| formula | system | functional | remark | thermochemical threshold energy at 0 K [eV] |
|---|---|---|---|---|
| gas-phase dissociative ionization e⁻ + SnCl3(NEtMe) → SnCl2(NEtMe) + Cl⁺ + 2 e⁻ | - | PBE0-D3(BJ)//ωB97X-D3(BJ) | not checked against measurements | 16.17 |
| the gas-phase ion-pair formation e⁻ + RuF(NH2) → Ru(NH2)⁺ + F⁻ + e⁻ | - | r2SCAN-D4//ωB97X-D3(BJ) | not checked against measurements | 9.14 |
| the gas-phase dissociative ionization e⁻ + BMe2(OSiH3) → BMe2 + SiH3O⁺ (rearranged) + 2 e⁻ | - | B2GP-PLYP-D3(BJ)//ωB97X-D3(BJ) | not checked against measurements | 12.54 |
| dissociative electron attachment to gas-phase ScCl$_3$(C$_2$H$_4$) producing ScCl$_3$⁻ and C$_2$H$_4$ | - | B2GP-PLYP-D3(BJ)//ωB97X-D3(BJ) | not checked against measurements | -0.90 |
| the gas-phase dissociative electron attachment e⁻ + GeMe3(Me-amd) → GeMe3⁻ + Me-amd | Me-amd: N,N'-dimethylacetamidinato | ωB97M-V//ωB97X-D3(BJ) | not checked against measurements | 2.18 |
| the gas-phase dissociative ionization e⁻ + BH2(SiMe3) → BH(SiMe3) + H⁺ + 2 e⁻ | - | ωB97M-V//ωB97X-D3(BJ) | not checked against measurements | 17.76 |
| gas-phase electron-impact dissociative ionization e + PdCl$_2$ → PdCl⁺ + Cl + 2e | - | CCSD(T)//ωB97X-D3(BJ) | not checked against measurements | 11.96 |
| the gas-phase dissociative ionization e⁻ + SiH2(PMe3) → SiH(PMe3)⁺ + H + 2 e⁻ | - | CCSD(T)//ωB97X-D3(BJ) | not checked against measurements | 9.46 |
| electron-impact ion-pair formation from gas-phase GeHF$_2$Cl giving GeHFCl⁺ and F⁻ | - | ωB97M-V//ωB97X-D3(BJ) | not checked against measurements | 10.50 |
| electron-impact ion-pair formation from gas-phase InCl$_2$(OSiH$_3$) giving InCl(OSiH$_3$)⁺ and Cl⁻ | - | CCSD(T)//ωB97X-D3(BJ) | not checked against measurements | 8.08 |
| gas-phase dissociative ionization e⁻ + SiF3(SMe) → SiF3 + SMe⁺ + 2 e⁻ | - | B2GP-PLYP-D3(BJ)//ωB97X-D3(BJ) | not checked against measurements | 13.06 |
| electron-impact ion-pair formation from gas-phase AsCl$_2$(NCO) giving AsCl(NCO)⁺ and Cl⁻ | - | B2GP-PLYP-D3(BJ)//ωB97X-D3(BJ) | not checked against measurements | 7.93 |
| dissociative electron attachment to gas-phase CoCl(CO)$_3$ producing CoCl(CO)$_2$⁻ and CO | - | ωB97M-V//ωB97X-D3(BJ) | not checked against measurements; a ground state's spin is unsure; spin-contaminated | -0.73 |
| ion-pair production in the gas phase (e + FCN → N⁺ + CF⁻ + e) | parent molecule: cyanogen fluoride | CCSD(T)//ωB97X-D3(BJ) | not checked against measurements | 21.21 |
| dissociative electron attachment to gas-phase As(SiH$_3$)$_3$ producing As(SiH$_3$)$_2$⁻ and SiH$_3$ | - | B2GP-PLYP-D3(BJ)//ωB97X-D3(BJ) | not checked against measurements | 0.77 |
| gas-phase electron-impact dissociative ionization e + Ir(O)H → IrH⁺ + O + 2e | - | B2GP-PLYP-D3(BJ)//ωB97X-D3(BJ) | not checked against measurements | 13.67 |
| the gas-phase dissociative ionization e⁻ + SiF4(NH3) → SiF4 + NH3⁺ + 2 e⁻ | - | PBE0-D3(BJ)//ωB97X-D3(BJ) | not checked against measurements | 10.36 |
| gas-phase electron-impact dissociative ionization e + SiHFCl → SiHF⁺ + Cl + 2e | - | B2GP-PLYP-D3(BJ)//ωB97X-D3(BJ) | not checked against measurements | 12.72 |
| the gas-phase dissociative ionization e⁻ + GaF2Cl → GaFCl + F⁺ + 2 e⁻ | - | ωB97M-V//ωB97X-D3(BJ) | not checked against measurements | 22.54 |
| the gas-phase dissociative ionization e⁻ + InMe(nPr) → InMe + nPr⁺ (rearranged) + 2 e⁻ | - | PBE0-D3(BJ)//ωB97X-D3(BJ) | not checked against measurements | 8.12 |
| gas-phase ion-pair formation e⁻ + Te(NMe2)(OH) → Te(OH)⁻ + NMe2⁺ + e⁻ | - | ωB97M-V//ωB97X-D3(BJ) | not checked against measurements; a ground state's spin is unsure; the ion is taken intact, though it has a lower isomer | 8.98 |
| gas-phase dissociative electron attachment e⁻ + Ge(tBu)Cl3 → Ge(tBu)Cl2⁻ + Cl | - | ωB97M-V//ωB97X-D3(BJ) | not checked against measurements | 1.13 |
| gas-phase dissociative ionization e⁻ + InEt2(hmds) → InEt2 + hmds⁺ (rearranged) + 2 e⁻ | hmds: bis(trimethylsilyl)amido | ωB97M-V//ωB97X-D3(BJ) | not checked against measurements | 9.27 |
| gas-phase dissociative ionization e⁻ + OEt → C2H5⁺ + O + 2 e⁻ | parent molecule: ethoxyl radical | r2SCAN-D4//ωB97X-D3(BJ) | not checked against measurements; a structure keeps a stray imaginary mode | 12.27 |
| gas-phase dissociative electron attachment e⁻ + RhCp(CO)(SMe2) → RhCp(CO)⁻ + Me2S | - | r2SCAN-D4//ωB97X-D3(BJ) | not checked against measurements | 0.26 |
| gas-phase dissociative ionization e⁻ + SiMe3(NiPr2) → SiMe3 + NiPr2⁺ (rearranged) + 2 e⁻ | - | ωB97M-V//ωB97X-D3(BJ) | not checked against measurements | 9.13 |
| the gas-phase dissociative ionization e⁻ + SeMe(NCO) → Se(NCO)⁺ + CH3 + 2 e⁻ | - | B2GP-PLYP-D3(BJ)//ωB97X-D3(BJ) | not checked against measurements | 11.53 |
| the gas-phase dissociative electron attachment e⁻ + SnCl3(NiPr2) → SnCl3⁻ + NiPr2 | - | ωB97M-V//ωB97X-D3(BJ) | not checked against measurements | -1.54 |
| cleavage of the AsH–vinyl bond upon electron attachment to the isolated molecule to give AsH and the C$_2$H$_3$⁻ anion | - | PBE0-D3(BJ)//ωB97X-D3(BJ) | not checked against measurements | 2.51 |
| gas-phase dissociative electron attachment e⁻ + AlH2(SMe) → AlH2 + SMe⁻ | - | ωB97M-V//ωB97X-D3(BJ) | not checked against measurements | 2.14 |
| gas-phase ion-pair formation e⁻ + MoO2Me → Mo(O)Me⁺ + O⁻ + e⁻ | - | ωB97M-V//ωB97X-D3(BJ) | not checked against measurements; unsure, as CCSD(T) disagrees | 12.41 |
| gas-phase dissociative ionization e⁻ + B(vinyl)Cl2 → B(vinyl)Cl + Cl⁺ + 2 e⁻ | - | PBE0-D3(BJ)//ωB97X-D3(BJ) | not checked against measurements | 18.12 |